Computed values

r2SCAN meta-GGA run on Nb9O21(AsO4) in I-4 finished: mean atomic volume = 13.5 Å³/atom